Simulation summary

Ba2SnZrO6 (P4/mmm)
functional: DFT (PBEsol)
remark: doubtful
hole eff. mass (directional harmonic avg.): 1.324 m0

HfZrGe2O8 (P-4m2)
functional: LAK
hole eff. mass (directional harmonic avg.): 4.454 m0

TaNbSe5 (Pmm2)
functional: DFT (PBEsol)
hole eff. mass (directional harmonic avg.): 1.218 m0

21R-silicon carbide, -1.6% isotropic strain within the (0001) plane
functional: vdW-DF-C09
hole eff. mass (directional harmonic avg.): 0.740 m0
experimental value: unstrained SiC (phase not stated): hole mass 1 m_e (mean value)

gallium telluride, free-standing 2D crystal, +0.8% in-plane biaxial strain
functional: DFT (LDA)
hole eff. mass (directional harmonic avg.): 1.803 m0
E_strain: 1.168 meV atom⁻¹
mean in-plane stress (σxx + σyy)/2 (negative in compression): 0.648 N/m

Cd3SO6 (P21/m)
functional: mBJ
remark: doubtful
hole eff. mass (directional harmonic avg.): 1.058 m0

selenium (P3121), uniaxial strain ∥ [11-20]: -2%
functional: r2SCAN+D3(BJ)
remark: doubtful: it relaxed to a cell whose proportions differ from the given one's by over 8%
hole eff. mass (directional harmonic avg.): 0.362 m0
E_strain: 0.575 meV atom⁻¹
uniaxial stress (tension positive): -0.255 GPa
experimental value: unstrained Se (trigonal, P3121): hole mass 1.4 m_e (density-of-states)

Ge4S2SeTe (Pm)
functional: rev-vdW-DF2
hole eff. mass (directional harmonic avg.): 0.672 m0